First-principles data

MACE-MPA-0 (machine-learned potential) predicts that ZrHf2O6 (C222) (on the lattice of GeHf2O6) has a lowest optical phonon at the zone centre (negative if imaginary) of -167.0 cm⁻¹.

PET-OMAD-S+D3(BJ) (machine-learned potential) predicts that AsGa2AlN4 (Pm) has a lowest optical phonon at the zone centre (negative if imaginary) of 114.5 cm⁻¹.